First-principles data

r2SCAN run on GdZr6NbO16 (space group P1) finished: ΔEf = -3.63 eV atom⁻¹
r2SCAN run on GdBiV6O18 (space group P1) finished: calculated band gap = 2.79 eV
DD-RSH-CAM with spin-orbit coupling run on GeSi3C4 (space group P63mc) finished: calculated excess of the smallest direct bandgap over the fundamental bandgap at the DD-RSH-CAM level = 0.07 eV
r2SCAN run on ZrZn5 (space group F-43m) finished: atomic volume = 15.7 Å³ per atom
r2SCAN run on Ba35GdGe16O4 (space group Pm) (remark: the magnetic order is undecided) finished: magnetic moment = 0.14 μB per atom
r2SCAN+rVV10 run on NdAgCl4(01-1) slab (space group P-1) finished: surface energy = 0.29 J/m^2
r2SCAN run on Cs2Ba2TiNb2O10 (space group Cmcm), temperature: 300 finished: LTC in the direction of easiest heat flow at room temperature from the phonon Boltzmann equation at the r2SCAN level = 3.85 W/m·K, isotope-pure κph at room temperature, averaged over directions (BTE, r2SCAN) = 2.85 W/m·K, 4ph scattering rate Γ_4ph normalised by the total rate for heat-carrying modes at room temperature (BTE with r2SCAN force constants) = 5.3 %, phonon mean free path at 50% cumulative lattice thermal conductivity at room temperature (BTE, r2SCAN) = 15.2 nm, κph,a (300 K, r2SCAN BTE) = 3.85 W/m·K, BTE-calculated b-direction phonon thermal conductivity κph at room temperature in r2SCAN = 3.70 W/m·K
r2SCAN+rVV10 run on TiVGa6 (space group P4/mmm), (112) surface finished: surface energy = 1.49 J/m^2
r2SCAN run on Ti2RuSn (space group F-43m) finished: calculated band gap = 0.00 eV
r2SCAN run on KC5 (space group Pmmm) finished: crystal density = 2.28 g/cm3, energy relative to the most stable decomposition products = 36 meV atom⁻¹, energy of cohesion = 6.50 eV atom⁻¹, density of states at the Fermi level = 0.26 per eV per atom
r2SCAN run on Ni5Al6 (space group Cmcm) finished: shear modulus μ = 99 GPa, modulus of elasticity = 246 GPa
r2SCAN run on Ni2PtGa (space group I-4m2), neutral Ga monovacancy (VGa), gallium-rich environment finished: formation energy = 2.43 eV